Computed values

PBE0 predicts that Al4As5P3Sb4 (Cm) has a calculated direct band gap of 1.615 eV.